Calculated properties

Q: What does HSE06@PBE give for GeSiO4 [P21212]?
A: The calculated lowest direct bandgap is 4.776 eV.

Q: What does r²SCAN give for a slab cut parallel to the (11-20) plane of Al₃NiPt (thickness of about 8 Å, with substitution of the outermost Al by Co)?
A: The vacuum work function is 4.48 eV.

Task: estimate the PBE+D3(BJ) result for a sheet of 2H-SnS2 [P-3m1] (2 layers).
Answer: valence band maximum below the vacuum level 6.72 eV
In the lab, SnS2 (P-3m1) shows an ionisation energy of 6.44 eV (single crystal, 300 K, slight surface contamination, possible band bending, XPS).

Task: estimate the GGA-PBE result for trigonal MoTaN₂ [P-3m1].
Answer: V/N 10.5 Å³ per atom